DFT results

According to DFT (PBEsol), trigonal Al3InSc2N6 (P3m1, No. 156) has a volume of 10.0 Å³ per atom.
At the hybrid DFT (HSE06) level, trigonal Zn3Cd3S2Se4 (P3m1, No. 156) shows a volume of 24.9 Å³ per atom.